Relaxed structures from a DFT study of the reaction H2(g) + Cl* → H* + HCl(g) (exchange with a surface group; the molecule's H atom bonds to the surface group's Cl atom, and the rest of the molecule stays on the surface) at a surface Ga atom on otherwise clean GaAs(001)-c(4×4)α

They can include metastable forms and reference structures, such as a clean host or a free molecule. Learned potentials proposed many of the starting structures, and made any amorphous part.

A slab (As35ClGa27H13), relaxed in r2SCAN+rVV10 with the first 28 atoms held:
76
Lattice="11.2954 0 0 0 11.2954 0 0 0 30" pbc="T T F"
H 0.589 0.589 6
H 6.237 0.589 6
H 2.235 2.235 6
H 7.882 2.235 6
H 5.058 5.058 6
H 10.706 5.058 6
H 0.589 6.237 6
H 6.237 6.237 6
H 2.235 7.882 6
H 7.882 7.882 6
H 5.058 10.706 6
H 10.706 10.706 6
As 1.412 1.412 6.994
As 7.06 1.412 6.994
As 4.236 4.236 6.994
As 9.883 4.236 6.994
As 1.412 7.06 6.994
As 7.06 7.06 6.994
As 4.236 9.883 6.994
As 9.883 9.883 6.994
Ga 2.824 0 8.406
Ga 8.472 0 8.406
Ga 0 2.824 8.406
Ga 5.648 2.824 8.406
Ga 2.824 5.648 8.406
Ga 8.472 5.648 8.406
Ga 0 8.472 8.406
Ga 5.648 8.472 8.406
As 9.876 1.436 9.814
As 4.232 1.461 9.822
As 1.461 4.232 9.822
As 7.093 4.208 9.813
As 4.208 7.093 9.813
As 9.887 7.104 9.821
As 1.436 9.876 9.814
As 7.104 9.888 9.821
Ga 0.03 0.03 11.221
Ga 5.694 0.051 11.209
Ga 5.613 5.613 11.179
Ga 0.051 5.694 11.209
Ga 2.905 2.905 11.279
Ga 8.553 2.886 11.253
Ga 2.886 8.553 11.253
Ga 8.598 8.597 11.252
As 7.089 7.089 12.445
As 1.461 1.462 12.601
As 10.011 4.238 12.634
As 4.238 10.011 12.634
As 7.121 1.47 12.653
As 1.47 7.121 12.653
As 4.27 4.271 12.772
As 9.969 9.969 12.762
Ga 8.448 5.651 13.819
Ga 5.651 8.448 13.819
Ga 2.842 0.15 14.124
Ga 8.686 0.292 14.139
Ga 0.149 2.842 14.124
Ga 0.292 8.686 14.14
Ga 5.651 2.739 14.154
Ga 2.739 5.651 14.154
As 9.935 7.045 15.219
As 7.046 9.935 15.218
As 7.133 4.333 15.432
As 4.333 7.134 15.432
As 10.182 1.394 15.712
As 4.225 1.461 15.679
As 1.46 4.224 15.68
As 1.395 10.182 15.712
Ga 9.297 3.556 16.161
Ga 3.559 9.299 16.162
As 8.037 8.037 16.446
Ga 6.209 6.209 16.666
As 10.88 5.381 16.814
As 5.383 10.883 16.814
H 8.601 8.602 17.73
Cl 5.996 5.994 18.805

A slab (As35ClGa27H15), relaxed in r2SCAN+rVV10 with the first 28 atoms held:
78
Lattice="11.2954 0 0 0 11.2954 0 0 0 30" pbc="T T F"
H 0.589 0.589 6
H 6.237 0.589 6
H 2.235 2.235 6
H 7.882 2.235 6
H 5.058 5.058 6
H 10.706 5.058 6
H 0.589 6.237 6
H 6.237 6.237 6
H 2.235 7.882 6
H 7.882 7.882 6
H 5.058 10.706 6
H 10.706 10.706 6
As 1.412 1.412 6.994
As 7.06 1.412 6.994
As 4.236 4.236 6.994
As 9.883 4.236 6.994
As 1.412 7.06 6.994
As 7.06 7.06 6.994
As 4.236 9.883 6.994
As 9.883 9.883 6.994
Ga 2.824 0 8.406
Ga 8.472 0 8.406
Ga 0 2.824 8.406
Ga 5.648 2.824 8.406
Ga 2.824 5.648 8.406
Ga 8.472 5.648 8.406
Ga 0 8.472 8.406
Ga 5.648 8.472 8.406
As 9.876 1.436 9.814
As 4.232 1.461 9.822
As 1.461 4.232 9.822
As 7.093 4.208 9.813
As 4.208 7.093 9.813
As 9.887 7.104 9.821
As 1.436 9.875 9.814
As 7.104 9.888 9.821
Ga 0.03 0.029 11.222
Ga 5.694 0.05 11.209
Ga 5.613 5.613 11.179
Ga 0.051 5.694 11.209
Ga 2.905 2.905 11.279
Ga 8.553 2.885 11.253
Ga 2.885 8.553 11.253
Ga 8.598 8.597 11.252
As 7.089 7.089 12.444
As 1.462 1.462 12.601
As 10.011 4.238 12.635
As 4.238 10.011 12.635
As 7.12 1.469 12.654
As 1.469 7.121 12.654
As 4.27 4.271 12.773
As 9.969 9.968 12.763
Ga 8.448 5.651 13.819
Ga 5.651 8.447 13.819
Ga 2.842 0.15 14.124
Ga 8.685 0.291 14.139
Ga 0.15 2.842 14.124
Ga 0.292 8.685 14.141
Ga 5.65 2.739 14.154
Ga 2.738 5.651 14.155
As 9.934 7.045 15.22
As 7.046 9.935 15.219
As 7.133 4.333 15.431
As 4.333 7.134 15.432
As 10.183 1.393 15.711
As 4.224 1.461 15.679
As 1.46 4.224 15.679
As 1.395 10.182 15.712
Ga 9.297 3.555 16.162
Ga 3.559 9.299 16.163
As 8.035 8.036 16.448
Ga 6.207 6.206 16.667
As 10.88 5.38 16.814
As 5.383 10.883 16.814
H 8.602 8.603 17.729
Cl 5.991 5.988 18.806
H 8.62 3.41 23.621
H 8.016 3.571 24.019

A slab (As35ClGa27H15), relaxed in r2SCAN+rVV10 with the first 28 atoms held:
78
Lattice="11.2954 0 0 0 11.2954 0 0 0 30" pbc="T T F"
H 0.589 0.589 6
H 6.237 0.589 6
H 2.235 2.235 6
H 7.882 2.235 6
H 5.058 5.058 6
H 10.706 5.058 6
H 0.589 6.237 6
H 6.237 6.237 6
H 2.235 7.882 6
H 7.882 7.882 6
H 5.058 10.706 6
H 10.706 10.706 6
As 1.412 1.412 6.994
As 7.06 1.412 6.994
As 4.236 4.236 6.994
As 9.883 4.236 6.994
As 1.412 7.06 6.994
As 7.06 7.06 6.994
As 4.236 9.883 6.994
As 9.883 9.883 6.994
Ga 2.824 0 8.406
Ga 8.472 0 8.406
Ga 0 2.824 8.406
Ga 5.648 2.824 8.406
Ga 2.824 5.648 8.406
Ga 8.472 5.648 8.406
Ga 0 8.472 8.406
Ga 5.648 8.472 8.406
As 9.876 1.436 9.814
As 4.232 1.461 9.822
As 1.46 4.232 9.823
As 7.093 4.208 9.813
As 4.208 7.093 9.813
As 9.888 7.104 9.82
As 1.436 9.876 9.814
As 7.104 9.888 9.822
Ga 0.03 0.03 11.222
Ga 5.693 0.051 11.209
Ga 5.614 5.613 11.18
Ga 0.05 5.694 11.209
Ga 2.905 2.905 11.28
Ga 8.553 2.886 11.253
Ga 2.886 8.553 11.251
Ga 8.599 8.598 11.251
As 7.091 7.09 12.444
As 1.462 1.461 12.602
As 10.01 4.238 12.635
As 4.235 10.013 12.633
As 7.12 1.47 12.654
As 1.469 7.121 12.652
As 4.272 4.269 12.773
As 9.97 9.969 12.762
Ga 8.446 5.65 13.822
Ga 5.651 8.451 13.813
Ga 2.837 0.145 14.127
Ga 8.685 0.292 14.139
Ga 0.149 2.841 14.123
Ga 0.295 8.688 14.139
Ga 5.649 2.737 14.157
Ga 2.738 5.649 14.151
As 9.936 7.047 15.217
As 7.043 9.938 15.216
As 7.133 4.332 15.438
As 4.336 7.135 15.418
As 10.182 1.394 15.712
As 4.224 1.455 15.68
As 1.46 4.225 15.678
As 1.395 10.179 15.716
Ga 9.301 3.558 16.162
Ga 3.555 9.285 16.186
As 8.037 8.04 16.441
Ga 6.21 6.219 16.657
As 10.883 5.384 16.814
As 5.382 10.879 16.817
H 8.593 8.6 17.73
Cl 5.969 6.032 18.802
H 3.465 8.172 18.763
H 2.923 8.687 18.765

A slab (As35ClGa27H15), relaxed in r2SCAN+rVV10 with the first 28 atoms held:
78
Lattice="11.2954 0 0 0 11.2954 0 0 0 30" pbc="T T F"
H 0.589 0.589 6
H 6.237 0.589 6
H 2.235 2.235 6
H 7.882 2.235 6
H 5.058 5.058 6
H 10.706 5.058 6
H 0.589 6.237 6
H 6.237 6.237 6
H 2.235 7.882 6
H 7.882 7.882 6
H 5.058 10.706 6
H 10.706 10.706 6
As 1.412 1.412 6.994
As 7.06 1.412 6.994
As 4.236 4.236 6.994
As 9.883 4.236 6.994
As 1.412 7.06 6.994
As 7.06 7.06 6.994
As 4.236 9.883 6.994
As 9.883 9.883 6.994
Ga 2.824 0 8.406
Ga 8.472 0 8.406
Ga 0 2.824 8.406
Ga 5.648 2.824 8.406
Ga 2.824 5.648 8.406
Ga 8.472 5.648 8.406
Ga 0 8.472 8.406
Ga 5.648 8.472 8.406
As 9.876 1.436 9.814
As 4.232 1.46 9.822
As 1.461 4.232 9.822
As 7.093 4.208 9.813
As 4.208 7.093 9.813
As 9.887 7.104 9.821
As 1.436 9.876 9.814
As 7.104 9.887 9.821
Ga 0.03 0.029 11.222
Ga 5.694 0.05 11.208
Ga 5.613 5.613 11.18
Ga 0.05 5.694 11.208
Ga 2.905 2.905 11.279
Ga 8.553 2.885 11.252
Ga 2.885 8.553 11.253
Ga 8.597 8.597 11.252
As 7.089 7.09 12.446
As 1.462 1.462 12.6
As 10.011 4.238 12.633
As 4.238 10.011 12.634
As 7.121 1.468 12.654
As 1.469 7.121 12.654
As 4.27 4.27 12.773
As 9.969 9.968 12.762
Ga 8.449 5.652 13.82
Ga 5.652 8.45 13.82
Ga 2.844 0.15 14.123
Ga 8.685 0.29 14.14
Ga 0.151 2.844 14.122
Ga 0.29 8.685 14.141
Ga 5.652 2.738 14.154
Ga 2.738 5.652 14.154
As 9.934 7.046 15.222
As 7.046 9.934 15.223
As 7.134 4.332 15.43
As 4.331 7.135 15.431
As 10.182 1.396 15.709
As 4.225 1.46 15.679
As 1.46 4.225 15.679
As 1.394 10.183 15.71
Ga 9.298 3.558 16.162
Ga 3.557 9.299 16.162
As 8.033 8.032 16.449
Ga 6.206 6.207 16.663
As 10.882 5.381 16.817
As 5.381 10.882 16.818
H 8.591 8.591 17.737
H 10.459 10.639 18.355
Cl 5.984 5.984 18.801
H 10.326 10.376 19.038

A slab (As35Ga27H14), relaxed in r2SCAN+rVV10 with the first 28 atoms held:
76
Lattice="11.2954 0 0 0 11.2954 0 0 0 30" pbc="T T F"
H 0.589 0.589 6
H 6.237 0.589 6
H 2.235 2.235 6
H 7.882 2.235 6
H 5.058 5.058 6
H 10.706 5.058 6
H 0.589 6.237 6
H 6.237 6.237 6
H 2.235 7.882 6
H 7.882 7.882 6
H 5.058 10.706 6
H 10.706 10.706 6
As 1.412 1.412 6.994
As 7.06 1.412 6.994
As 4.236 4.236 6.994
As 9.883 4.236 6.994
As 1.412 7.06 6.994
As 7.06 7.06 6.994
As 4.236 9.883 6.994
As 9.883 9.883 6.994
Ga 2.824 0 8.406
Ga 8.472 0 8.406
Ga 0 2.824 8.406
Ga 5.648 2.824 8.406
Ga 2.824 5.648 8.406
Ga 8.472 5.648 8.406
Ga 0 8.472 8.406
Ga 5.648 8.472 8.406
As 9.875 1.436 9.814
As 4.232 1.461 9.823
As 1.46 4.232 9.823
As 7.094 4.207 9.813
As 4.207 7.094 9.813
As 9.889 7.103 9.821
As 1.436 9.875 9.814
As 7.103 9.889 9.821
Ga 0.03 0.03 11.219
Ga 5.694 0.052 11.212
Ga 5.611 5.611 11.176
Ga 0.052 5.694 11.212
Ga 8.598 8.598 11.247
Ga 2.905 2.906 11.279
Ga 8.553 2.885 11.254
Ga 2.885 8.553 11.254
As 7.089 7.089 12.434
As 1.461 1.461 12.599
As 10.01 4.239 12.637
As 4.239 10.01 12.637
As 7.12 1.471 12.657
As 1.471 7.12 12.658
As 4.27 4.27 12.772
As 9.969 9.969 12.757
Ga 8.442 5.657 13.815
Ga 5.656 8.442 13.815
Ga 2.843 0.152 14.123
Ga 8.687 0.289 14.137
Ga 0.152 2.842 14.124
Ga 0.289 8.687 14.137
Ga 5.657 2.749 14.16
Ga 2.749 5.657 14.16
As 9.926 7.05 15.211
As 7.049 9.926 15.211
As 7.118 4.364 15.434
As 4.364 7.118 15.434
As 10.177 1.397 15.711
As 4.227 1.461 15.678
As 1.461 4.227 15.678
As 1.397 10.178 15.711
Ga 9.279 3.558 16.135
Ga 3.558 9.279 16.135
As 8.03 8.03 16.455
As 10.87 5.377 16.798
Ga 6.196 6.196 16.756
As 5.377 10.87 16.798
H 8.638 8.639 17.701
H 6.045 6.045 18.286
